Computed values

Mo₂C [Pbcn, No. 60], Re in solid solution, element-rich limits at μi = μi(pure element) or where a vacancy formation energy reaches zero, other compounds neglected by r2SCAN (remark: this method missed its lab check) → activation energy for Mo-vacancy-mediated diffusion at equilibrium under Mo-rich conditions, referenced to the most stable site 5.06 eV, Q (V_Mo mechanism, equilibrium, C-rich, from the most stable site) 4.80 eV
MoP [P6̄m2, No. 187], Rh in solid solution, element-rich limits at μi = μi(pure element) or where a vacancy formation energy reaches zero, other compounds neglected by RPBE on r²SCAN geometries (remark: the same calculation in r2SCAN missed its lab check) → activation energy for Mo-vacancy-mediated diffusion at equilibrium under Mo-rich conditions, referenced to the most stable site 5.51 eV, Q (V_Mo mechanism, equilibrium, P-rich, from the most stable site) 4.25 eV
Mo₃Si [Pm3̄n, No. 223], Cr in solid solution, element-rich limits at μi = μi(pure element) or where a vacancy formation energy reaches zero, other compounds neglected by optB86b-vdW on r²SCAN geometries (remark: the same calculation in r2SCAN missed its lab check) → activation energy for Mo-vacancy-mediated diffusion at equilibrium under Mo-rich conditions, referenced to the most stable site 4.70 eV, Q (V_Mo mechanism, equilibrium, Si-rich, from the most stable site) 4.29 eV
Mo₃Al [Pm3̄n, No. 223], K in solid solution, element-rich limits at μi = μi(pure element) or where a vacancy formation energy reaches zero, other compounds neglected by RPBE on r²SCAN geometries (remark: the same calculation in r2SCAN missed its lab check) → activation energy for Mo-vacancy-mediated diffusion at equilibrium under Mo-rich conditions, referenced to the most stable site 4.97 eV, Q (V_Mo mechanism, equilibrium, Al-rich, from the most stable site) 4.67 eV
MoC [P6̄m2, No. 187], Sn in solid solution, element-rich limits at μi = μi(pure element) or where a vacancy formation energy reaches zero, other compounds neglected by PBEsol on r²SCAN geometries (remark: the same calculation in r2SCAN missed its lab check; this route is in doubt) → activation energy for Mo-vacancy-mediated diffusion at equilibrium under Mo-rich conditions, referenced to the most stable site 9.08 eV, Q (V_C mechanism, equilibrium, Mo-rich, from the most stable site) 6.57 eV, Q (V_Mo mechanism, equilibrium, C-rich, from the most stable site) 8.63 eV, activation energy for C-vacancy-mediated diffusion at equilibrium under C-rich conditions, referenced to the most stable site 7.92 eV